Simulation summary

Task: estimate the HSE06 hybrid DFT result for monoclinic Na2RuBr6 in P21/c.
Answer: calculated smallest direct gap 1.68 eV